| compound | symmetry | system | measured | method | remark | result |
|---|---|---|---|---|---|---|
| monoclinic ordered In0.5Al0.5P0.5Sb0.5 | Cc | - | - | DFT-r2SCAN | - | theoretical widest gap near the Fermi level 1.371 eV; theoretical gap between filled and empty levels 1.371 eV |
| orthorhombic Ag1 Cu5 Ni2 | Pmm2 | - | - | EAM (force field) | - | shear modulus (Hill average) 42.15 GPa; Young's modulus (Hill average) 113.7 GPa; Poisson's ratio (Hill average) 0.348; longitudinal speed of sound in a polycrystal 4.489 km/s; transverse speed of sound in a polycrystal 2.165 km/s; elastic Debye temperature 311.9 K |
| cubic Bi1 Sb1 Zr6 | Pm-3 | neutral bismuth antisite on the antimony site (Bi_Sb), 32-atom cell | - | r2SCAN+SOC | - | density of states within about 0.4 eV of the Fermi level 1.233 states/eV per atom |
| monoclinic Au2 Nb9 Pd25 | C2 | far pair | - | DFT-HSE06 | doubtful: it includes the strain energy of another functional's geometry | interaction energy of the pair (negative for attraction) 0.082 eV |
| trigonal ordered Hf0.25Zr0.75S0.25Te1.75 | P3m1 | neutral zirconium-site vacancy (V_Zr) (site 2 of 3), 48-atom cell | - | HSE06+D3(BJ) | - | density of states within about 0.4 eV of the Fermi level 0.229 states/eV per atom |
| PbHfO3 | C2/m | (110) surface, 14.9 Å film | - | rev-vdW-DF2 | doubtful: it includes the strain energy of another functional's geometry | surface energy 0.83 J/m² |
| V2O3 | C2/m | (100) surface, 19.9 Å film | - | HSEsol | doubtful: it includes the strain energy of another functional's geometry | surface energy 1.74 J/m² |
| hexagonal Cu1 Dy1 Si1 | P6_3/mmc | (11-20) surface plane, 4.1 Å film | - | DFT-PBEsol | - | density of states within about 0.2 eV of the Fermi level 2.804 states/eV per atom; spin polarisation near the Fermi level -83.76 %; largest spin moment on one atom 4.683 μB |
| monoclinic Al1 Au1 S2 | P2/c | (110) surface plane, 9.4 Å film | - | DFT-HSE06 | - | surface energy 0.60 J/m² |
| monoclinic As1 In3 P2 | Cc | (010) surface plane, 18.9 Å film | - | DFT (LDA) | - | electron affinity 4.57 eV |
| orthorhombic ordered Sn0.5Ge0.5Te | Pmc2_1 | isolated sheet, 3 layers | - | r2SCAN+rVV10 | - | mean distance to the nearest neighbour 2.801 Å; height between the outermost atoms 14.93 Å; mean spacing of the layers 5.998 Å |
| tetragonal Co1 Cu1 Ni6 | P4/mmm | neutral cobalt antisite on the nickel site (Co_Ni) (next to 4 Co and 8 Ni), 32-atom cell | - | DFT-r2SCAN | - | mean outward shift of the defect site's first shell of neighbours -0.002 Å; largest shift of a host atom 0.016 Å |
| tetragonal P2 Sb1 Sr4 | I-42d | indium replacing antimony (In_Sb), 1 in 4 | - | DFT-PBEsol | - | substitution energy 0.95 eV |
| AgBS2 | P21 | (100) surface, 13.0 Å film | - | mTASK | - | electron affinity 3.62 eV |
| cubic Cs1 H6 K1 Si1 | F-43m | neutral hydrogen self-interstitial (H_i), 72-atom cell | - | DFT-r2SCAN | - | net spin moment of the cell 1 μB; largest spin moment on one atom 0.045 μB |
| monoclinic B2 Ga1 P3 | Cm | neutral oxygen interstitial defect (O_i), 24-atom cell, from the pure elements | - | DFT (LDA) | doubtful: it includes the strain energy of another functional's geometry | formation energy -2.45 eV |
| Rh2AgSi | P4/mmm | - | - | DFT-r2SCAN | - | lattice constant a 2.867 Å; lattice constant c 6.839 Å; density 10.10 g/cm³; mean distance to the nearest neighbour 2.557 Å; shortest distance between two atoms 2.453 Å |
| Se1 Te2 | - | neutral selenium antisite on the tellurium site (Se_Te) (3-fold site) in a sheet, 48-atom cell, Se-rich | - | DFT-r2SCAN | - | formation energy 0.02 eV |
| Sc2ZrZn | P4/mmm | (110) surface, 4.5 Å film | - | optB88-vdW | - | work function 3.62 eV |
| tetragonal Hf2 Ni1 Si2 | P4/mbm | (100) surface plane, 9.2 Å film | - | mBEEF | doubtful: it includes the strain energy of another functional's geometry | surface energy 2.16 J/m² |
| chalcopyrite ZnSnP2 | - | copper replacing tin (Cu_Sn), 1 in 8 | undoped ZnSnP2 (I-42d): band gap 1.45 eV (298 K) | DFT-HSE06 | - | theoretical widest gap near the Fermi level 1.419 eV; theoretical gap between filled and empty levels 0.000 eV |
| trigonal Pt1 Se2 Te2 Zr1 | P3m1 | chlorine replacing selenium (Cl_Se) (next to 3 Zr), 1 in 8 | - | MACE-MPA-0 (machine-learned potential) | doubtful: it includes the strain energy of another functional's geometry | substitution energy -0.50 eV |
| Pd2 Ta1 Zn1 | - | thin (110)-oriented layer, about 8 Å thick, with Co for the outermost Pd | - | DFT-PBEsol | - | magnetic moment 0.11 μB per atom |
| HfIrSn | F-43m | - | - | vdW-DF-cx | doubtful: it includes the strain energy of another functional's geometry | formation energy -0.71 eV per atom |
| tetragonal ordered CuIn0.5Al0.5Te2 | I-42m | - | - | PET-OMat-S (machine-learned potential) | - | bulk modulus 47 GPa |
| tetragonal Bi2 Fe1 | I4/mcm | (101) surface plane, 6.5 Å film | - | DFT-PBEsol | doubtful: the result may have an error that comes from the set-up or the analysis | largest spin moment on one atom 2.462 μB |
| MgZnO2 | P3m1 | - | Mg0.5Zn0.5O (alloy): band gap 4.5 eV (film, metastable solid solution) | DFT-HSE06 | - | theoretical band gap 3.52 eV |
| C15 TiCo2 | Fd-3m | Pb substituting for Ti, 1 in 8 | - | LAK | doubtful: it includes the strain energy of another functional's geometry | substitution energy 2.52 eV |
| rhombohedral K1 P3 Zn4 | R-3m | (11-20) surface plane, 8.0 Å film | - | r2SCAN+rVV10 | - | electron affinity 3.06 eV |
| hexagonal Cu2 Nb1 | P6/mmm | (11-20) surface plane, 10.6 Å film | - | DFT-HSE06 | doubtful: it includes the strain energy of another functional's geometry | surface energy 2.26 J/m² |
| S2 Se4 Zr3 | - | bismuth replacing selenium (Bi_Se) (site 1 of 2) in a sheet, 1 in 12 | - | vdW-DF-cx | - | substitution energy 2.67 eV |
| Pt3Ni5 | Cmmm | Co substituting for Pt (next to 8 Ni and 4 Pt), 1 in 12 | - | N12 | doubtful: it includes the strain energy of another functional's geometry | substitution energy 0.09 eV |